{"compound": "AlO(OH) (aluminium oxide hydroxide)", "space_group": "R3m, #160", "experiment": "AlO(OH) (phase not stated): bulk modulus 134 GPa", "method": "PBEsol", "bulk modulus [GPa]": 135}
{"compound": "In₈PbSn₂", "space_group": "I4/mmm, #139", "method": "PBEsol", "enthalpy of formation [eV/atom]": 0.01}
{"compound": "Ce₂Ta₃Nb₃Se₆S₆", "space_group": "P6̄2m, #189", "system": "temperature: 300", "method": "Boltzmann equation in r2SCAN", "average frequency-normalised phonon broadening at 300 K at the r2SCAN level [%]": 0.5, "off-diagonal fraction κOD/κL at 300 K (BTE, r2SCAN) [%]": 1.99}
{"compound": "SrLa3Mn4Sn4", "space_group": "P4mm", "system": "(001) surface", "method": "r2SCAN", "surface energy γ [J m-2]": 0.57}
{"compound": "InSi₂P", "space_group": "Pmn2₁, #31", "method": "r2SCAN+rVV10", "remark": "without LO-TO splitting", "highest phonon wavenumber at q = 0 (without LO–TO splitting) [cm⁻¹]": 497}
{"compound": "HgGeSe", "space_group": "P2₁/m, #11", "method": "r2SCAN+rVV10", "atomic volume [Å^3/atom]": 24.3}
{"compound": "LaY3O6", "space_group": "Ia-3", "method": "HSE06", "calculated VBM–CBM gap [eV]": 5.51}
{"compound": "Fe4GaAl3", "space_group": "Pmmm", "method": "r2SCAN", "maximum atomic magnetic moment μ_max [μB]": 2.51, "μ0M [T]": 0.00, "magnitude of the spin polarisation P at the Fermi energy [%]": 0.00}